Calculated properties

Formula  System  Theory  Remark  ⟨ECoN⟩ of Gd  Mean Gd–ligand bond length [Å]  Mean Gd Bader charge [e]  Shortest interatomic distance d(Gd–Gd) [Å]  Minimum distance between Gd and the oxygen vacancy [Å]  Mean bond-vector change far from the dopant atoms [Å]
m-ZrO2 (-111) slab in vacuum (P21/c, 6 cation layers)  2 H2O per face per 44 Å² cell, with 2 Gd substituting Zr and 1 O vacancy in the same cell, dopants in cation layer 2  r²SCAN+rVV10  not checked against measurements  7.0  2.332  2.12  3.69  3.47  0.07